First-principles data

1. CuS₂O₇ [No. 2]: r2SCAN shifted to the HSE06 gap refractive index at 589 nm for light polarized at 42° to a 1.57, refractive index at 589 nm in a direction 27° from the b axis 1.61, n at 589 nm along the indicatrix axis 43° from the crystallographic c axis 1.67
2. Rb2Co(SeO4)2·6H2O [P21/c]: r2SCAN+U shifted to the HSE06 gap principal refractive index at 589 nm (axis close to the bc-plane normal) 1.57, RI at 589 nm (along b) 1.58, n at 589 nm along the indicatrix axis 4° from the crystallographic c axis 1.58
3. HgPdBr₆ [No. 12]: r2SCAN+rVV10 shifted to the HSE06 gap RI at 589 nm (along b) 2.27, refractive index at 589 nm for light polarized at 44° to a 2.51, n at 589 nm along the indicatrix axis 24° from the crystallographic c axis 4.34
4. C₉H₂₅NOPbSi₂ [No. 2]: r2SCAN+rVV10 shifted to the HSE06 gap refractive index at 589 nm in a direction 31° from the b axis 1.64, refractive index at 589 nm for light polarized at 23° to a 1.65, n at 589 nm along the indicatrix axis 54° from the crystallographic c axis 1.69
5. RbPbTmCl₆ [No. 149]: r2SCAN+rVV10 shifted to the HSE06 gap no(589 nm) 1.79, refractive index for 589 nm light polarised parallel to the c-axis 1.74
6. NbS₂I₂ [No. 12]: r2SCAN+rVV10 shifted to the HSE06 gap n at 589 nm along the indicatrix axis 37° from the crystallographic c axis 2.55, RI at 589 nm (along b) 2.86, refractive index at 589 nm for light polarized at 18° to a 2.90
7. Na₄PbSi₂S₆ [No. 5]: r2SCAN shifted to the HSE06 gap index of refraction at 589 nm for light polarized perpendicular to the ab-plane 2.30, RI at 589 nm (along b) 2.40, index of refraction along a at a wavelength of 589 nm 2.41
8. NaCrGe₂Cl₈ [No. 2]: r2SCAN+U+rVV10 shifted to the HSE06 gap n at 589 nm along the indicatrix axis 39° from the crystallographic c axis 2.01, refractive index at 589 nm in a direction 25° from the b axis 2.09, refractive index at 589 nm for light polarized at 38° to a 2.19
9. Cs₂NbOCl₅ [No. 107]: r2SCAN+rVV10 shifted to the HSE06 gap no(589 nm) 1.87, refractive index for 589 nm light polarised parallel to the c-axis 1.82
10. RbCr(CO₃)₂ [No. 148]: r2SCAN+U shifted to the HSE06 gap no(589 nm) 1.80, refractive index for 589 nm light polarised parallel to the c-axis 1.57
11. VSF₃ [No. 14]: r2SCAN+U shifted to the HSE06 gap n at 589 nm along the indicatrix axis 7° from the crystallographic c axis 2.18, RI at 589 nm (along b) 3.20, principal refractive index at 589 nm (axis close to the bc-plane normal) 3.26
12. Ca₂CoNpO₆ [No. 14]: r2SCAN+U shifted to the HSE06 gap n at 589 nm along the indicatrix axis 7° from the crystallographic c axis 2.25, RI at 589 nm (along b) 2.27, principal refractive index at 589 nm (axis close to the bc-plane normal) 2.27
13. NaCeNiF₆ [No. 163]: r2SCAN+U shifted to the HSE06 gap no(589 nm) 1.50, refractive index for 589 nm light polarised parallel to the c-axis 1.45
14. olivine manganese(III) phosphate: r2SCAN+U shifted to the HSE06 gap index of refraction along a at a wavelength of 589 nm 1.97, RI at 589 nm (along b) 2.03, refractive index for 589 nm light polarised parallel to the c-axis 2.07; vs experimental value: refractive index = 1.92 (purpurite, single crystal, at 589 nm, greatest principal value)
15. C₂PN₃Cl₄ [No. 63]: r2SCAN+rVV10 shifted to the HSE06 gap index of refraction along a at a wavelength of 589 nm 1.68, RI at 589 nm (along b) 1.92, refractive index for 589 nm light polarised parallel to the c-axis 1.86
16. MnB12H12 [C2/m]: r2SCAN+rVV10 shifted to the HSE06 gap n at 589 nm along the indicatrix axis 46° from the crystallographic c axis 1.87, refractive index at 589 nm for light polarized at 35° to a 1.88, RI at 589 nm (along b) 1.99